{"compound": "LuThPd2", "space_group": "Amm2, #38", "method": "r2SCAN", "net magnetic moment μ [μB per atom]": 0.00}
{"compound": "Zn3InGaO6", "space_group": "R3m, #160", "method": "r2SCAN", "crystal density [g/cm3]": 6.13, "formation energy with respect to competing phases [meV/atom]": 14, "cohesive energy [eV atom⁻¹]": 4.22}